First-principles data

The (11-20) facet of Al2PSb (R3m) (t_film = 4.1 Å) was studied in PW91, where its computed Eg equals 1.88 eV.

Within DFT-PBE, the (100) facet of GeTe (Pnma) (t_film = 12.0 Å) is found to have an average nearest-neighbour interatomic distance of 2.766 Å, a film thickness measured between the outermost atomic centers of 9.244 Å and a smallest interatomic separation of 2.757 Å.

Within SevenNet-l3i5 (machine-learned potential), Pd2GeSi (Pmn21) is found to have a lowest Γ-point phonon frequency excluding acoustic modes (imaginary reported as negative) of 62.16 1/cm.

Within DFT-PBEsol, the (010) surface of HfPdSi (Pnma) (9.7 Å film) is found to have a WF of 4.49 eV.

The (110) surface of LiAg2Ga (Fm-3m) (6.8 Å film) was studied in DFT-PBE, where its average nearest-neighbour interatomic distance equals 2.727 Å, its film thickness measured between the outermost atomic centers equals 4.767 Å and its smallest interatomic separation equals 2.680 Å.

The (010) facet of Mo3TiCN (Imm2) (t_film = 6.4 Å) was studied in DFT-PBEsol, where its average nearest-neighbour interatomic distance equals 2.035 Å, its film thickness measured between the outermost atomic centers equals 4.551 Å and its smallest interatomic separation equals 1.985 Å.

Neutral Vac_S in wurtzite ZnS (-1% biaxial (0001) strain, 36-atom supercell, Zn-rich conditions) was studied in PET-OMat-S+D3(BJ) (machine-learned potential), where its formation enthalpy equals 2.20 eV.

Within DFT-PBE, a slab cut parallel to the (001) plane of ZrC (with a thickness of about 9 Å) is found to have a mean density of states in a window of roughly ±0.2 eV centred on EF of 0.173 states/eV per atom.